{"formula": "Sr(111) on top of Li2O(110)", "xc": "r²SCAN+rVV10", "spacing [Å]": 2.35}
{"formula": "Pb(111) on top of polar orthorhombic hafnia-type ZrO2(110)", "xc": "r²SCAN+rVV10", "spacing [Å]": 2.61}